DFT results

* LaCoO3 in R-3c: r2SCAN+U computed smallest valence-to-conduction band separation at the same k-point 1.73 eV; vs experiment: band gap 0.3 eV
* monoclinic SrMn3O4 (strontium manganese oxide) in P2_1, monoclinic: r2SCAN+U computed smallest valence-to-conduction band separation at the same k-point 1.68 eV